* Cr2Fe2C (P4/mmm), +2% uniaxial strain along [001]: MACE-MPA-0 (machine-learned potential) total energy per atom referenced to zero strain 4.663 meV atom⁻¹, applied uniaxial stress (σ > 0 for tension) 6.880 GPa
* rhombohedral HgSSeZn (R3m), +2% uniaxial strain along [11-20], other dimensions held: MACE-MPA-0 (machine-learned potential) total energy per atom referenced to zero strain 2.484 meV atom⁻¹, applied uniaxial stress (σ > 0 for tension) 1.549 GPa